Calculated properties

Q: What does DFT (PBEsol) give for a P-on-N substitution (next to 1 Ga and 3 In) in monoclinic InGaNAs (space group Cm) (sublattice concentration 1/8)?
A: The substitution energy is -0.31 eV.